Computed values

* bare (0001) face of ruthenium, pentakis(dimethylamido)tantalum adsorbed on a full inhibitor layer of (dimethylamino)trimethylsilane (bound by SiMe3(NMe2) → SiC5H14N* + ½ H2; 1.9 per nm²), less one molecule per cell,, 1.57 nm² cell, gas at 10 Pa: transition-state theory on r2SCAN+rVV10 (remark: not checked against measurements; with estimated vibrations) log10(θ) at adsorption-desorption equilibrium for the intact molecule, 250 °C, reactions ignored -2.6
* gas-phase dissociative electron attachment e⁻ + NbO(OMe) → Nb(OMe)⁻ + O: CCSD(T)//ωB97X-D3(BJ) (remark: not checked against measurements; some of this molecule's thresholds have a large triples correction) thermochemical threshold at 0 K 6.84 eV
* wurtzite AlN in P63mc, interstitial As, charge -1: r2SCAN (remark: rough, as an atom is too loosely held to be harmonic) bond-stretching force constant k between As and its nearest N neighbor 20.0 eV/Å², bond-stretching force constant k between As and its nearest Al neighbor 16.0 eV/Å², bond-stretching force constant between arsenic and its 2nd closest aluminum atom 14.2 eV/Å², spring constant for stretching between arsenic and the 3rd to 4th closest aluminum atoms 4.1 eV/Å²
* reaction AlCpCl* → Al(Cp)* + Cl* on Al-terminated γ-TiAl(110): harmonic transition-state theory on RPBE//rev-vdW-DF2 base-10 logarithm of the forward reaction rate constant in s⁻¹ at 200 °C 10.1, base-10 logarithm of the forward reaction rate constant in s⁻¹ at 300 °C 10.6, base-10 logarithm of the forward reaction rate constant in s⁻¹ at 400 °C 10.9, log10 of the reverse reaction rate per site in s⁻¹ at unit coverages and 300 °C 10.9
* alpha-Al2O3 in R-3c, C on Al's site next to interstitial H, charge -1, spin 1/2, about C1 symmetry, nucleus: C with 1 H at 1.05 Å and 2 O at 1.40 to 1.42 Å, part of the defect and with the most spin: r2SCAN on HSE06 geometries (remark: this charge is never the stable one; in a test radical the isotropic part was over 25% off the all-electron value) carbon-13 contact hyperfine coupling 501 MHz, ¹³C anisotropic hyperfine parameter b (A∥ = a + 2b) 80.6 MHz
* interstitial Ru in amorphous Hf₂Si₂O₅N₂, charge 0, mean over cells: PBEsol on r2SCAN geometries (remark: not checked against measurements; a learned potential made the glass) barrier for 10 Å migration out of its deepest site 2.88 eV
* the gas-phase silylation RuF5 + SiH4 → Ru(SiH3)F4 + HF: ωB97M-V//ωB97X-D3(BJ) (remark: not checked against measurements; spin-contaminated; a species has a lower, rearranged form; a species is a high-lying doublet, not what would really form) enthalpy of reaction at 298 K -120.1 kJ/mol, Gibbs free energy of reaction at 100 °C and 1 bar -127.7 kJ/mol, Gibbs free energy of reaction at 200 °C and 1 bar -129.4 kJ/mol, Gibbs free energy of reaction at 300 °C and 1 bar -131.3 kJ/mol, Gibbs free energy of reaction at 400 °C and 1 bar -133.2 kJ/mol
* β-silicon nitride in P6₃/m, magnesium-for-silicon substitution, net spin 2 μB at charge 0 and 1 μB at charge -1: HSE06 mass-weighted structural difference ΔQ = (Σ mi ΔR_i²)^½ between charge states 0 and -1 1.05 amu^½ Å, largest atom displacement on changing charge state, 0/-1 0.09 Å
* fcc iridium in Fm3̄m, chromium-vacancy complex (Cr_Ir–V_Ir), in the lowest form on its migration path: RPBE solute local moment 1.3 Bohr magnetons, ΔM_tot (defective minus pristine cell) 0.5 Bohr magnetons
* gas-phase reaction [AlH2(vinyl)]2 → 2 AlH2(vinyl): a collision-limit estimate on ωB97M-V//PBE0-D3(BJ) (remark: not checked against measurements) maximum possible log10 k∞ at 200 °C, k∞ in s⁻¹ 4.9, maximum possible log10 k∞ at 300 °C, k∞ in s⁻¹ 7.5, maximum possible log10 k∞ at 400 °C, k∞ in s⁻¹ 9.2
* polar Pca2₁ phase of ZrO₂ with 3.12 cat.% Mg and compensating vacancies on 1.56% of O sites, (111) film at +2% biaxial strain, one quasi-random Zr31MgO63 cell, uniform polarization reversal with oxygen crossing the cation planes, through Pbcm: r2SCAN+rVV10 (remark: not checked against measurements) ferroelectric switching energy barrier 140.0 meV per formula unit, energy of the polarization-reversed state with respect to the starting state, for a fixed dopant arrangement -1.4 meV per formula unit, half of the polarisation reversal 2P_s along the c-axis 69.9 μC cm⁻², spontaneous polarisation normal to the film surface, Ps,⊥ 39.8 μC cm⁻²
* clean Si(001)-(2×1) under +3.0% biaxial strain, neutral Ge atom on Si's site, 2.51 nm² cell: RPBE//r2SCAN+rVV10 (remark: r2SCAN+rVV10 missed its lab check) ΔE(9→6), negative when favorable 0.00 eV
* the reaction CNH2* → CNH* + H* on Al-terminated Al3Ta(110): RPBE//rev-vdW-DF2 (remark: not checked against measurements) ΔE_rxn (species adsorbed separately) 0.38 eV
* monoclinic gallium oxide, oxygen self-interstitial, charge -1, spin 1/2, about Ci symmetry, nucleus: O with 3 Ga at 1.81 to 1.95 Å, 4.59 Å from the atom with the most spin, mean of 2 alike: r2SCAN on HSE06 geometries (remark: this charge is never the stable one; in a test radical the isotropic part was over 25% off the all-electron value) Fermi contact hyperfine coupling a_iso of ¹⁷O -9.39 MHz, anisotropic ¹⁷O hyperfine coupling constant b (A∥ = a + 2b) -2.12 MHz
* vacancy-compensated Ti-doped zinc-blende Al₀.₇₅Sc₀.₂₅N (Ti on 12.5% and vacancies on 4.17% of cation sites), stress-free, one quasi-random Al28Sc12Ti6N48 cell: HSE06 on r2SCAN+rVV10 geometries (remark: not checked against measurements) valence band offset relative to the wurtzite phase (anion-aligned) 0.15 eV, ΔCBM vs. wurtzite, anion alignment -0.42 eV
* Y-substituted wurtzite Al₀.₆₇Sc₀.₃₃N (8.33% cation-site substitution), (0001) film at -1% biaxial strain, one quasi-random Al28Sc16Y4N48 cell: r2SCAN (remark: not checked against measurements) a 3.295 Å, c 5.106 Å
* wurtzite AlN with Mg on 25% of the cation sites and W on 8.33% of the cation sites, stress-free, one quasi-random Al32Mg12W4N48 cell, single domain: LDA (remark: not checked against measurements; the gap is narrow, which makes responses unsure) elastic stiffness coefficient c11 (Voigt notation) 295 GPa, elastic stiffness coefficient c12 (Voigt notation) 126 GPa, elastic stiffness coefficient c13 (Voigt notation) 110 GPa, elastic stiffness coefficient c33 (Voigt notation) 232 GPa, elastic stiffness coefficient c44 (Voigt notation) 88 GPa
* α-cristobalite SiO₂(101) with NH₂ at an areal density of 4.9 × 10¹⁴ cm⁻², reaction N-H* + SiCl4 → N-SiCl3* + HCl (first ligand exchange), 1.63 nm² cell: HSE06-D3(BJ)//r2SCAN+rVV10 (remark: the surface is metastable, as it has a lower form) calculated thin-slab band gap including surface states before the reaction 6.01 eV, top of the slab's occupied states referenced to vacuum before the step -6.71 eV, E_LUMO − E_vac of the slab before reaction -0.71 eV, calculated thin-slab band gap including surface states after the reaction and removal of any gaseous product 6.00 eV, slab HOMO energy vs. vacuum after reaction (any gas-phase product removed) -7.07 eV, lowest unoccupied orbital energy of the slab on the vacuum scale after the step, once any gaseous product has left -1.07 eV
* TiN(100), bare before modification, with each of 8.4 N per nm² replaced by 3 F, 0.71 nm² cell: r2SCAN+rVV10 (remark: a rebuilt layer, which a real surface needn't reach; from a provisional projection) arithmetic mean of the F-Ti ICOHP over added F atoms bonded to 3 Ti -2.31 eV, ICOBI-derived mean bond order of F–Ti bonds formed by added F having 3 Ti in the first coordination shell 0.25
* gas-phase dissociation HfCl3(dmp)⁻ → HfCl3⁻ + dmp, dmp: 3-dimethylaminopropyl: ωB97M-V//ωB97X-D3(BJ) (remark: not checked against measurements) D(0 K) 3.26 eV
* amorphous 2:1:1 indium-gallium-zinc oxide, O atom (bonded to 1 In, 1 Ga and 1 Zn at 1.83 to 2.07 Å), defect-free, quenched sample 6: r2SCAN (remark: such values missed their lab check; a learned potential made the glass) electric quadrupole coupling constant C_Q of the O-17 nucleus 4.15 MHz, electric-field-gradient (EFG) asymmetry η 0.78
* CH₂CCHCCH on the mixed nickel/silicon-terminated NiSi (111) surface: detailed balance with unit sticking on RPBE//rev-vdW-DF2 (remark: the same calculation in rev-vdW-DF2 missed its lab check on binding energies) log10(k_des/s⁻¹) at 200 °C -12.1, log10(k_des/s⁻¹) at 300 °C -6.5, log10(k_des/s⁻¹) at 400 °C -2.6
* the gas-phase dissociation Mo(CO)3(PH3) → Mo(CO)2(PH3) + CO: ωB97M-V//ωB97X-D3(BJ) (remark: not checked against measurements) bond dissociation energy (BDE) at 0 K 1.82 eV
* the gas-phase reaction TaO(OiPr)3 → Ta(O)H(OiPr)2 + Me2CO: transition-state theory on ωB97M(2)//PBE0-D3(BJ) (remark: not checked against measurements; the saddle lies below the separated products) log10 of the high-pressure-limit rate constant in s⁻¹ at 200 °C -6.4, log10 of the high-pressure-limit rate constant in s⁻¹ at 300 °C -2.8, log10 of the high-pressure-limit rate constant in s⁻¹ at 400 °C -0.3
* InGaZnO₄ (amorphous), O atom (bonded to 2 In and 1 Ga; 3.30 Å from the defect) at an O vacancy holding one H (charge -1; as H on metal; the missing O was bonded to 2 Ga and 1 Zn; nearest metals In at 2.0 Å, In at 2.1 Å, In at 2.4 Å, Ga at 2.8 Å and Ga at 3.5 Å): LAK on r2SCAN geometries (remark: such values missed their lab check; a learned potential made the glass; it may ionize in a larger cell; metals trap two of the electrons, and in HSE06 such forms are almost never as stable as charge +1) electric quadrupole coupling constant C_Q of the O-17 nucleus 4.87 MHz
* amorphous In-Ga oxide (In:Ga = 2:1), In atom (bonded to 6 O at 2.07 to 2.25 Å), defect-free, quenched sample 2: r2SCAN with semicore states (remark: such values missed their lab check, which had only other elements; a learned potential made the glass) C_Q(¹¹⁵In) -264 MHz
* BN in F-43m, vacancy of N, charge 0, spin 1/2, about D2d symmetry, nucleus: N with 4 B at 1.53 to 1.56 Å, 1.53 Å from the atom with the most spin, mean of 8 alike: r2SCAN on HSE06 geometries ¹⁴N NQCC 0.22 MHz, N↑ − N↓ in the atom's Voronoi cell 0.015 electrons
* gaseous MoOF3, name: trifluorooxomolybdenum: binary-encounter-Bethe (BEB) theory on Hartree-Fock orbitals with an ωB97M-V threshold (remark: not checked against measurements; Hartree-Fock's electronic state may differ from DFT's) σ_ion (total, electron impact, 10 eV) 0.00258 Å², σ_ion (total, electron impact, 12 eV) 0.0761 Å², σ_ion (total, electron impact, 15 eV) 0.183 Å², σ_ion (total, electron impact, 20 eV) 0.813 Å², σ_ion (total, electron impact, 30 eV) 3.09 Å², σ_ion (total, electron impact, 50 eV) 5.60 Å²
* a Ga dangling bond (backed by three N) near the interface of Al2SiO5 on GaN(0001), 0.8 Å into the GaN from interface 1, the Ga face, (0001), of GaN against Al2SiO5: HSE06 (remark: one site in one model; one charge is only metastable; this method failed its lab check on Si and SiC) thermodynamic charge transition level ε(0/-1) referenced to the GaN valence band maximum 3.53 eV
* the reaction cyclo[C(CHCH2)CHCHCHCH]* → cyclo[C(CHCH)CHCHCHCH]* + H* on Mo(110): rev-vdW-DF2 (remark: this method missed its lab check) ETS − EIS, with the adsorbed reactant as initial state 0.72 eV
* In-substituted wurtzite AlN (8.33% cation-site substitution), (0001) film at +3% biaxial strain, one quasi-random Al44In4N48 cell: r2SCAN+rVV10 (remark: not checked against measurements) ε11^S (static, ⊥ c) 8.70, c-axis static dielectric constant, strain-clamped 10.12
* B2 TiOs in Pm3̄m, r2SCAN structure: PBEsol mean Fermi velocity vF 7.87 ×10⁵ m/s